Computed values

vdW-DF3-opt2 run on GaCl (Fm-3m, #225) finished: magnetic moment per atom = 0.0 μB/atom
r²SCAN+rVV10 run on RuGa2 (I4/mmm, #139) finished: magnetic moment per atom = 0.0 μB/atom
HSE06 run on Ca4SnS5 (I4/mmm) finished: magnetic moment per atom = 0.0 μB/atom
r²SCAN+rVV10 run on SCl4 (Cmmm, #65) finished: magnetic moment per atom = 0.0 μB/atom
r²SCAN run on Mg2IrB2 (Immm) (remark: the magnetic order is undecided) finished: magnetic moment per atom = 0.1 μB/atom
r²SCAN run on NaNb3S6 (P-31m, #162) (remark: the magnetic order is undecided) finished: magnetic moment per atom = 0.0 μB/atom
r²SCAN run on CoRuP2 (Pmn21) finished: magnetic moment per atom = 0.0 μB/atom
r²SCAN run on AgHf4N3 (R-3m, #166) finished: magnetic moment per atom = 0.0 μB/atom
r²SCAN+rVV10 run on PtO2 (R-3m) finished: magnetic moment per atom = 0.0 μB/atom
r²SCAN+rVV10 run on CuAl2Ge2As5 (C2, #5) finished: magnetic moment per atom = 0.0 μB/atom
PBEsol run on ThC2 (P3121, #152) finished: magnetic moment per atom = 0.0 μB/atom
PBEsol run on BaGe2B2O8 (P-3c1, #165) finished: magnetic moment per atom = 0.0 μB/atom
r²SCAN+U run on Li4Ni4FeO9 (C2/m, #12) finished: magnetic moment per atom = 0.6 μB/atom
r²SCAN+rVV10 run on Nd2Sb3Te (P4mm) (remark: 4f moments left out) finished: magnetic moment per atom = 0.0 μB/atom
r²SCAN+rVV10 run on CdCl2-type CdBr2 finished: magnetic moment per atom = 0.0 μB/atom
r²SCAN run on CuNbO3 (R3c, #161) finished: magnetic moment per atom = 0.0 μB/atom